compound; system; functional; ground-state QTAIM charge of Co [e]; final-state Bader charge of Co, including the core-hole charge [e]; local spin moment m_s(Co) in the ground state [Bohr magnetons]; local spin moment m_s(Co) with the core hole present [Bohr magnetons]
bare Co(0001); "surface Co atom (bonded to 9 Co, and to O of the adsorbate; 0.1 Å above the adsorbate-free surface's top heavy atom; one of 2 alike) beside intact adsorbed butanal, coverage 1.19 per nm²"; r2SCAN on r2SCAN+rVV10 geometries; 0.18; 0.05; 1.91; 0.58